ordered In$_{0.875}$Ga$_{0.125}$P (#216) (at 600 K) was studied in r2SCAN+rVV10, where its percentage ratio of third-order to harmonic forces under classical thermal sampling equals 25 and its four-phonon percentage of the total scattering rate of heat-carrying phonons equals 36.
Within r2SCAN + SOC, valence-band holes in Ba1 Hf2 Mg2 O7 (#139) is found to have an absolute Seebeck coefficient S(T = 900 K) at doping level N = 1e+18 cm⁻³ of 763 μV K⁻¹, an absolute Seebeck coefficient S(T = 900 K) at doping level N = 1e+19 cm⁻³ of 564 μV K⁻¹, an absolute Seebeck coefficient S(T = 900 K) at doping level N = 1e+20 cm⁻³ of 366 μV K⁻¹ and an absolute Seebeck coefficient S(T = 900 K) at doping level N = 1e+21 cm⁻³ of 172 μV K⁻¹.